CuMg₂ (Fddd) | r2SCAN | mean Bader basin volume (Mg) 8.7 Å³ | mean Bader basin volume (Cu) 35.8 Å³
Fr2TcBr6 (Fm-3m) | r2SCAN+rVV10 | mean Bader basin volume (Fr) 40.1 Å³ | mean Bader basin volume (Tc) 13.8 Å³ | mean Bader basin volume (Br) 35.9 Å³
V2O3F (Cmcm) | r2SCAN+U | mean Bader basin volume (V) 7.5 Å³ | mean Bader basin volume (O) 12.2 Å³ | mean Bader basin volume (F) 11.7 Å³
Be₂RbPH₂ (Cmcm) | r2SCAN | mean Bader basin volume (Rb) 29.0 Å³ | mean Bader basin volume (Be) 2.1 Å³ | mean Bader basin volume (P) 38.4 Å³ | mean Bader basin volume (H) 12.9 Å³
Rh₂ScNa₃O₆ (C2/m) | r2SCAN | mean Bader basin volume (Na) 7.6 Å³ | mean Bader basin volume (Sc) 8.3 Å³ | mean Bader basin volume (Rh) 12.2 Å³ | mean Bader basin volume (O) 12.7 Å³
Pd4Pt3P2 (P-1) | r2SCAN | mean Bader basin volume (Pd) 16.0 Å³ | mean Bader basin volume (Pt) 17.4 Å³ | mean Bader basin volume (P) 11.8 Å³
AuTeO₄ (Cmmm) | r2SCAN+rVV10 | mean Bader basin volume (Au) 17.9 Å³ | mean Bader basin volume (Te) 10.5 Å³ | mean Bader basin volume (O) 14.0 Å³
Ru₂Sc₃Ge (P4/mmm) | r2SCAN | mean Bader basin volume (Sc) 10.4 Å³ | mean Bader basin volume (Ru) 23.6 Å³ | mean Bader basin volume (Ge) 23.5 Å³
GaK₂RbI₄ (P2/m) | r2SCAN+rVV10 | mean Bader basin volume (Rb) 28.9 Å³ | mean Bader basin volume (K) 23.0 Å³ | mean Bader basin volume (Ga) 27.6 Å³ | mean Bader basin volume (I) 59.1 Å³
BaRh(PO4)2 (C2/m) | r2SCAN | mean Bader basin volume (Ba) 24.9 Å³ | mean Bader basin volume (Rh) 10.6 Å³ | mean Bader basin volume (P) 2.9 Å³ | mean Bader basin volume (O) 14.9 Å³
Fe₃Mg₄Yb₄H₂₂ (P-43m) | r2SCAN | mean Bader basin volume (Yb) 15.4 Å³ | mean Bader basin volume (Mg) 5.4 Å³ | mean Bader basin volume (Fe) 11.1 Å³ | mean Bader basin volume (H) 7.6 Å³
Sn4GeS5 (I4) | r2SCAN | mean Bader basin volume (Sn) 22.8 Å³ | mean Bader basin volume (Ge) 18.3 Å³ | mean Bader basin volume (S) 26.5 Å³
Pb₃AlF₉·H₂O (P-1) | r2SCAN | mean Bader basin volume (Pb) 20.4 Å³ | mean Bader basin volume (Al) 3.0 Å³ | mean Bader basin volume (O) 16.2 Å³ | mean Bader basin volume (H) 1.6 Å³ | mean Bader basin volume (F) 13.7 Å³
ordered V₂In₀.₅Ga₀.₅C (P-6m2) | r2SCAN | mean Bader basin volume (V) 9.7 Å³ | mean Bader basin volume (In) 21.2 Å³ | mean Bader basin volume (Ga) 18.3 Å³ | mean Bader basin volume (C) 10.9 Å³
Ti₂Eu₂SrO₇ (I4/mmm) | r2SCAN | mean Bader basin volume (Sr) 15.6 Å³ | mean Bader basin volume (Eu) 17.1 Å³ | mean Bader basin volume (Ti) 6.7 Å³ | mean Bader basin volume (O) 12.8 Å³
Pd₂Ca₃Ge₃ (Cmcm) | r2SCAN | mean Bader basin volume (Ca) 14.1 Å³ | mean Bader basin volume (Pd) 24.5 Å³ | mean Bader basin volume (Ge) 25.9 Å³
Ni₉TiSb₂ (P4/mmm) | r2SCAN | mean Bader basin volume (Ti) 8.9 Å³ | mean Bader basin volume (Ni) 11.7 Å³ | mean Bader basin volume (Sb) 16.2 Å³
Ca3Ru (Cmcm) | r2SCAN+rVV10 | mean Bader basin volume (Ca) 20.1 Å³ | mean Bader basin volume (Ru) 56.4 Å³
Mn₇Ta₆ (R-3m) | r2SCAN | mean Bader basin volume (Ta) 16.7 Å³ | mean Bader basin volume (Mn) 13.4 Å³
ZnAgSr₂F₈ (P-1) | r2SCAN | mean Bader basin volume (Ag) 16.5 Å³ | mean Bader basin volume (Sr) 16.2 Å³ | mean Bader basin volume (Zn) 10.5 Å³ | mean Bader basin volume (F) 14.8 Å³
TiSmGe (P4/nmm) | r2SCAN | mean Bader basin volume (Sm) 21.9 Å³ | mean Bader basin volume (Ti) 14.2 Å³ | mean Bader basin volume (Ge) 29.9 Å³
Ru5Al6 (Immm) | r2SCAN | mean Bader basin volume (Ru) 24.1 Å³ | mean Bader basin volume (Al) 6.1 Å³
Cs2NaNpF6 (Fm-3m) | r2SCAN+U | mean Bader basin volume (Cs) 34.2 Å³ | mean Bader basin volume (Na) 8.1 Å³ | mean Bader basin volume (Np) 18.8 Å³ | mean Bader basin volume (F) 16.8 Å³
RhIn₁₀S₁₀ (Pbam) | r2SCAN+rVV10 | mean Bader basin volume (In) 20.7 Å³ | mean Bader basin volume (Rh) 22.7 Å³ | mean Bader basin volume (S) 28.1 Å³